compound, symmetry, system, theory, n at 1064 nm (for ħω < direct Eg), double refraction at 1064 nm (if that is longer than the direct-gap wavelength)
RaTe4Th, P21, "gap: G0W0, wavelength: 1064, thickness: 500", "r²SCAN+rVV10 with independent particles and G0W0's gap, at 1064 nm", 4.72, 2.691